DFT results

| formula | system | functional | remark | O 1s binding energy shift without final-state effects, relative to the O average in the defect-free film [eV] | defect-induced initial-state shift in the O 1s binding energy of the same atom [eV] |
|---|---|---|---|---|---|
| InGaZnO4 in a low-density amorphous state at 5.53 g/cm³ | O atom (bonded to 3 In and 1 Zn; 2.49 Å from the defect) at an O vacancy (charge +2; the missing O was bonded to 3 In and 1 Ga; nearest metals In at 1.7 Å, Ga at 2.5 Å, In at 2.5 Å, In at 2.6 Å and Zn at 3.0 Å) | DFT (r2SCAN) | not checked against measurements; a learned potential made the glass; includes a lasting rearrangement of the glass; without the cell's charged background, about 0.2 eV higher per unit of positive charge; with the core hole its sign may differ | 0.08 | 0.11 |